Computed values

[LDA] perovskite-phase BaTiO₃ with 1 aluminum and 1 niobium co-substituted for titanium in every 8 formula units, lowest-energy ordering found, stress-free Cm structure, pseudocubic setting with a ≤ b ≤ c, clamped single-domain response at 0 K (remark: the same calculation in r2SCAN+rVV10 missed its lab check; the cell is polar, so this may be a frozen ferroelectric's response): mean static permittivity = 94.8, static permittivity along a = 89.7, static permittivity along b = 97.3, static permittivity along c = 97.3
[PBEsol] perovskite-phase BaZrO₃ with 2 lanthanum substituted for barium and 1 barium vacancy for every 8 formula units, lowest-energy config. found, stress = 0, SG Pm, pseudocubic a ≤ b ≤ c, single domain, 0 K, const. strain (remark: the same calculation in r2SCAN+rVV10 missed its lab check; the cell is polar, so this may be a frozen ferroelectric's response): mean static permittivity = 43.8, static permittivity along a = 57.3, static permittivity along b = 37.0, static permittivity along c = 37.0
[PBEsol] ZrO₂, tetragonal, S.G. P42/nmc, cation sites 6.25% Ge and 6.25% Ce, zero external stress, random alloy modelled by one Zr₂₈Ge₂Ce₂O₆₄ SQS (remark: the same calculation in r2SCAN+rVV10 missed its lab check): mean static permittivity (at fixed strain) = 33.5, lowest principal static permittivity (at fixed strain) = 31.3, middle principal static permittivity (at fixed strain) = 31.5, highest principal static permittivity (at fixed strain) = 37.7
[LDA] perovskite-phase SrZrO₃ with 1 aluminum and 1 niobium co-substituted for zirconium in every 8 formula units, lowest-energy arrangement found, stress-free relaxation, SG P1̄, pseudocubic axes chosen so a ≤ b ≤ c, single domain at 0 K with strain fixed (remark: the same calculation in r2SCAN+rVV10 missed its lab check): mean static permittivity = 48.3, static permittivity along a = 44.7, static permittivity along b = 51.0, static permittivity along c = 49.3
[PBEsol] Y,H-codoped polar orthorhombic ZrO₂ (Pca2₁) with Y on 6.25% of cation sites and H on 3.12% of anion sites, zero external stress, random alloy modelled by one Zr₃₀Y₂O₆₂H₂ SQS: mean static permittivity (at fixed strain) = 25.9, static permittivity along the long axis a (at fixed strain) = 22.0, static permittivity along b (at fixed strain) = 27.8, static permittivity along the polar axis c (at fixed strain) = 28.0
[PBEsol] orthorhombic Pca2_1 Hf₀.₅Zr₀.₅O₂ with La and Ti on 12.5% and 6.25% of the cation sites and compensating V_O on 3.12% of the O sites, zero external stress, random alloy modelled by one Hf₁₃Zr₁₃La₄Ti₂O₆₂ SQS: mean static permittivity (at fixed strain) = 27.3, static permittivity along the long axis a (at fixed strain) = 23.5, static permittivity along b (at fixed strain) = 27.0, static permittivity along the polar axis c (at fixed strain) = 31.3
[r2SCAN+rVV10] (Ga,Sc):Hf₀.₅Zr₀.₅O₂, tetragonal P42/nmc, 3.12% Ga plus 3.12% Sc cation-site substitution with compensating vacancies on 1.56% of O sites, zero external stress, random alloy modelled by one Hf₁₅Zr₁₅GaScO₆₃ SQS (remark: this method missed its lab check; the tetragonal cell is distorted, and is tetragonal only on average): mean static permittivity (at fixed strain) = 39.6, lowest principal static permittivity (at fixed strain) = 19.5, middle principal static permittivity (at fixed strain) = 43.4, highest principal static permittivity (at fixed strain) = 55.9
[HSE06] polar orthorhombic (Pca21) ZrO2 with Y on 3.12% of the cation sites and H on 1.56% of the anion sites, stress-free, one quasi-random Zr31YO63H cell: mean static permittivity (at fixed strain) = 24.6, static permittivity along the long axis a (at fixed strain) = 20.7, static permittivity along b (at fixed strain) = 26.3, static permittivity along the polar axis c (at fixed strain) = 26.7
[HSE06] Sc- and Mo-codoped o-HfO₂ (Pca2₁), Sc at 6.25% and Mo at 3.12% of the cation sublattice, zero external stress, random alloy modelled by one Hf₂₉Sc₂MoO₆₄ SQS: mean static permittivity (at fixed strain) = 22.4, static permittivity along the long axis a (at fixed strain) = 18.9, static permittivity along b (at fixed strain) = 24.2, static permittivity along the polar axis c (at fixed strain) = 24.1
[LDA] monoclinic (P21/c) HfO₂ with S on 6.25% of the anion sites, variable-cell relaxation to zero stress, Hf₃₂O₆₀S₄ supercell: mean static permittivity (at fixed strain) = 19.5, lowest principal static permittivity (at fixed strain) = 16.4, middle principal static permittivity (at fixed strain) = 20.0, highest principal static permittivity (at fixed strain) = 22.1
[r2SCAN+rVV10] polar Pca2₁ ZrO₂ containing Tm on 6.25% of cation sites together with compensating O-site vacancies on 1.56% of O sites, zero external stress, random alloy modelled by one Zr₃₀Tm₂O₆₃ SQS: mean static permittivity (at fixed strain) = 25.1, static permittivity along the long axis a (at fixed strain) = 21.1, static permittivity along b (at fixed strain) = 26.2, static permittivity along the polar axis c (at fixed strain) = 28.0
[LDA] a (111) superlattice of perovskite CaTiO3 and CaHfO3, 1 and 1 cation planes in turn, stress-free, space group P21/c, pseudocubic axes a ≤ b ≤ c, single domain at 0 K and fixed strain (remark: the same calculation in r2SCAN+rVV10 missed its lab check; r2SCAN+rVV10 overestimates undoped CaTiO3's permittivity): mean static permittivity = 43.5, static permittivity normal to the layers = 44.0, static permittivity along a = 48.5, static permittivity along b = 41.0, static permittivity along c = 41.0
[r2SCAN] t-Hf₀.₅Zr₀.₅O₂ (space group P42/nmc) with 3.12% Ca on cation sites, 1.56% compensating V_O and 1.56% uncompensated V_O, each per O site, zero external stress, random alloy modelled by one Zr₁₆Hf₁₅CaO₆₂ SQS (remark: the same calculation in r2SCAN+rVV10 missed its lab check; functionals disagree widely): mean static permittivity (at fixed strain) = 74.2, lowest principal static permittivity (at fixed strain) = 20.0, middle principal static permittivity (at fixed strain) = 72.0, highest principal static permittivity (at fixed strain) = 130.7
[LDA] m-phase ZrO₂ (P21/c) containing calcium at 6.25% and tantalum at 12.5% of all cations, zero external stress, random alloy modelled by one Zr₂₆Ta₄Ca₂O₆₄ SQS: mean static permittivity (at fixed strain) = 20.0, lowest principal static permittivity (at fixed strain) = 16.1, middle principal static permittivity (at fixed strain) = 20.8, highest principal static permittivity (at fixed strain) = 22.9
[LDA] (La, P) co-doped rutile TiO₂ with 1 La and 1 P on Ti sites in 16 formula units, minimum-energy configuration among those tried, relaxed to σ = 0, SG P1, ideal rutile axes a ≤ b, one domain, 0 K, constant strain (remark: the same calculation in r2SCAN+rVV10 missed its lab check; the rutile cell is partly reconstructed; the rutile cell can't hold a distortion that may lower it; the cell is polar, so this may be a frozen ferroelectric's response; undoped rutile TiO2 comes out much too soft): mean static permittivity = 80.7, static permittivity along a = 64.1, static permittivity along b = 75.4, static permittivity along c = 103
[r2SCAN+rVV10] Gd,F-codoped t-Hf₀.₅Zr₀.₅O₂ (P42/nmc) with 12.5% Gd on the cation sublattice and 6.25% F on the anion sublattice, zero external stress, random alloy modelled by one Hf₁₄Zr₁₄Gd₄O₆₀F₄ SQS (remark: this method missed its lab check): mean static permittivity (at fixed strain) = 38.1, lowest principal static permittivity (at fixed strain) = 21.6, middle principal static permittivity (at fixed strain) = 44.5, highest principal static permittivity (at fixed strain) = 48.1